Computed values

Formula  System  Theory  Remark  Result
(0001) surface of β-Si3N4 bearing 6.0 NH2 and 6.0 NH per square nanometer  band of the antisymmetric Si-N stretch of NH bonded to two Si (one mode per cell) at the reacting site before the step N-H* + Hf(NMe2)4 → N-Hf(NMe2)3* + HNMe2, 1.5 nm² per periodic cell  PBEsol  not checked against measurements; less sure, as it couples to atoms that were held; rough, from few k-points  per-cell infrared absorption intensity summed over x and y in the surface plane 450 km/mol
threefold-coordinated Ge (three Ge neighbours) with added OH, close to the interface of HfO2 on Ge(001)  0.6 Å from the bottom HfO2/Ge(001) interface (interface 2), on the Ge side  r²SCAN  one site in one model; the site was built around H, so may be tight; a lower structure may be missing; the passivant also bonds to other atoms; a nearby site is lower; a lower state of another sort isn't counted; its depth differs with its charge; not checked against measurements  E_pass with O2 and H2 molecules, EF at midgap of Ge, negative means exothermic -3.54 eV; energy of passivation by H2O with elimination of 1/2 H2 (EF midway between the Ge VBM and CBM, negative if exothermic) -1.05 eV
H2O2/Co(0001) adsorption system  -  rev-vdW-DF2  this method missed its lab check; some starts fell apart, so it may be short-lived  adsorption energy E_ads (negative = bound) -0.57 eV; formation energy referenced to gas-phase H2O and H2 2.87 eV
InGaZnO4 (R3m) doped with bromine to 7.7×10²⁰ atoms/cm³ (1.56% of the oxygen sites)  Ga and Zn each in their own layers, supercell of neutral dopants, dopant site with 1 Ga and 3 Zn nearest neighbors, lattice constants from undoped r2SCAN, SOC not included  TASK on r2SCAN geometries  not checked against measurements  valence-band shift ΔEv relative to the undoped crystal, aligned at the host cores -0.087 eV; valence-band-edge spectral weight after doping 88 %; Br contribution to the valence band maximum 0.9 %; ΔEC on doping (host-core aligned) -0.046 eV; Bloch character retained by the conduction band edge 98 %; bromine character of the conduction band edge 0.5 %
H at an interstitial site in amorphous In-Ga-Sn oxide (In:Ga:Sn = 1:1:1 at. ratio)  q = +1, hydroxyl with O–Ga = 1.91 Å and O–In = 2.16 Å, next O at 1.93 Å from H  r²SCAN  a learned potential made the glass; this method's wavenumbers just missed their lab check  O-H stretching vibration wavenumber without anharmonic correction 3469 cm^-1; interatomic distance of the O–H bond 0.979 angstrom; Bader atomic charge of H 0.60 e
Mo(110) without adsorbates  one impact of a neutral 50 eV Ar atom, target at 0 K, bombarded at 55° to the normal, line of incidence 1.26 and 1.00 Å from two Mo atoms in the top surface plane  r2SCAN molecular dynamics  one trajectory, not a mean  kinetic energy of the remaining atoms at the end of the simulation (313 fs) 3.12 eV; net potential energy gained by the end of the 313 fs simulation 5.48 eV; time-integrated power lost through damping to the surrounding solid at the end of the 313 fs trajectory 11.39 eV
pristine anatase TiO2(101)  N atom (bonded to 3 Si) of intact adsorbed trisilylamine, adsorption density 0.86 nm⁻²  PBEsol ΔSCF on r2SCAN+rVV10 geometries  not checked against measurements; at best metastable, as a reacted form is lower  N 1s chemical shift referenced to the nitrogen atom bonded to 3 Si in the free SiH3(NSi2H6) molecule -0.39 eV
a-SiO2 with F coverage of 4.1 nm⁻²  C atom (bonded to 3 H and Al; one of 2 alike) of intact adsorbed AlMe2Cl, adsorption density 0.69 nm⁻²  r2SCAN ΔSCF on r2SCAN+rVV10 geometries  its lab check passed, but had no case like this; one small patch, and a learned potential made the glass; the surface is metastable, as it has a lower form; at best metastable, as a reacted form is lower  binding energy Eb of the carbon 1s level with respect to the vacuum level of the surface without adsorbates (calibrated to one measured line) 289.01 eV